Calculated properties

When an O atom (of a hydroxyl; neighbours In at 2.17 Å (which has 5 O), In at 2.25 Å (6 O), In at 2.28 Å (6 O); H at 0.995 Å; 0.99 Å from the defect) at interstitial H (charge -1; as a hydroxyl; nearest metals In at 2.6 Å, In at 2.6 Å, In at 2.7 Å, Zn at 2.9 Å and In at 2.9 Å) in amorphous In-Zn oxide (In:Zn = 5:1) is calculated with DFT-r2SCAN (remark: not checked against measurements; a learned potential made the glass; it may ionize in a larger cell; metals trap two of the electrons, and in HSE06 such forms are almost never as stable as charge +1; includes a lasting rearrangement of the glass; without the cell's charged background, about 0.2 eV higher per unit of positive charge; with the core hole its sign may differ), the initial-state O 1s core-level shift (CLS) from the mean O binding energy in the defect-free film is 0.93 eV and the O 1s binding energy shift in the initial-state approximation, relative to the same atom without the defect is 0.94 eV.